DFT results

adsorbate-free W (110) facet, surface W atom (bonded to 10 W, and to 2 C of the adsorbate; 0.2 Å above the adsorbate-free surface's top heavy atom) beside intact adsorbed HfCp(NMe2)3, surface coverage 0.88 nm⁻² by PBEsol ΔSCF on r2SCAN+rVV10 geometries (remark: its lab check passed, but had no case like this; partly dissociated, with a bond stretched by over 18%) -> BE(W 4f7/2) relative to the Fermi edge with single-line experimental calibration 31.50 eV, W 4f7/2 binding energy shift relative to the substrate peak 0.11 eV